Computed values

## ordered PtGe0.5Si0.5 (space group Pmc2_1), (010) surface, slab thickness = 12.0 Å
DFT (r2SCAN) results
E_vac − E_F: 4.7 eV